First-principles data

NiMnPd₆S₈ (P2/m)
functional: BEEF-vdW
remark: doubtful: it includes the strain energy of another functional's geometry
alloy formation enthalpy from the P42/m parent compounds Pd₃NiS₄ and Pd₃MnS₄: -2.062 meV atom⁻¹